DFT results

formula, case, functional, remark, energy relative to the adsorbed state H* [eV]
interstitial H in the Mo(110) subsurface, "hydrogen overlayer of 10.7 atoms/nm² (6 per cell), most loosely bound atom at its most stable interstitial site 2.15–4.3 Å deep, others left adsorbed", r2SCAN+rVV10 on rescaled rev-vdW-DF2 geometries, the same calculation in rev-vdW-DF2 missed its lab check on pure metals, 1.30